First-principles data

PtAg4Se3 (#147) | r2SCAN+rVV10 | total magnetic moment per atom: 0.00 μ_B/atom
AlSiO5B (#29) | r2SCAN+rVV10 | formation energy: -2.97 eV per atom
NbTiF6 (#2) | r2SCAN+U | elastic shear modulus: 17 GPa | Young's modulus (Y): 30 GPa
Sn2RuMn9 (#164) | r2SCAN meta-GGA | elastic shear modulus: 45 GPa | Young's modulus (Y): 114 GPa
half-Heusler ScNiSb (F-43m), (111) surface, no spin | r2SCAN meta-GGA (remark: may be polar) | specific surface energy: 1.75 J/m^2
CrAuF7 (#1) | r2SCAN+U+rVV10 | calculated band gap: 0.40 eV
Mn2MoC2 (#63) | r2SCAN meta-GGA | average volume per atom: 10.7 A^3/atom
RhGe4 (P3121) | r2SCAN+DMFT at 600 K with a fixed double counting, paramagnetic | charge gap of the paramagnetic DMFT solution: 0.0 eV | correlation-induced mass enhancement calculated with DMFT: 1.02 | Sommerfeld coefficient γ per formula unit from DMFT: 3.1 mJ/(mol K²) | largest equal-time local moment along one axis in DMFT: 1.20 Bohr magnetons | largest screened local moment along one axis from paramagnetic DMFT: 0.02 Bohr magnetons; vs experimental value: band gap 0 eV (hexagonal, a metal, no gap)
Ni2Rb3Cl9 (#13) | r2SCAN meta-GGA | density: 3.08 g cm⁻³ | cohesive energy: 3.10 eV per atom
Ir2CoNiO6 (#11) | r2SCAN+U | total magnetic moment per atom: 0.00 μ_B/atom
Be3P2 (I41/amd) | r2SCAN meta-GGA | bulk modulus: 96 GPa
Ga2Cr6GeCN2 (#63) | PBEsol+DMFT at 600 K with a fixed double counting, paramagnetic | charge gap of the paramagnetic DMFT solution: 0.0 eV | correlation-induced mass enhancement calculated with DMFT: 3.84 | Sommerfeld coefficient γ per formula unit from DMFT: 134.3 mJ/(mol K²) | DMFT local moment μ_loc (instantaneous): 2.65 Bohr magnetons | DMFT persistent local moment: 1.87 Bohr magnetons
gallium phosphate (#4) | r2SCAN meta-GGA | total magnetic moment per atom: 0.00 μ_B/atom
Co3Th(100) slab (#63) | r2SCAN meta-GGA | specific surface energy: 1.46 J/m^2
Ga2PdO3 (#6) | r2SCAN meta-GGA | average volume per atom: 11.5 A^3/atom
FeMnN2 (#115) | r2SCAN meta-GGA | bulk modulus: 160 GPa